DFT results

A Cd(Ga) center (site 1 of 4) in Ga4Al2N3P3 (P3m1, trigonal) (1-in-12 replacement) was studied in DFT (LDA) (remark: doubtful), where its net spin magnetisation per cell equals 0.037 μ_B and its maximum local spin moment equals 0.005 μ_B.